Task: estimate the DFT-r2SCAN result for PbZrO$_4$ (No. 88) (remark: without LO-TO splitting).
Answer: maximum zone-center phonon frequency (no LO-TO splitting) 658 cm⁻¹

Q: What does DFT-r2SCAN give for the (111) La$_{12}$Ni$_6$Zn surface (No. 204) (no spin)?
A: The surface energy γ is 0.85 J m⁻².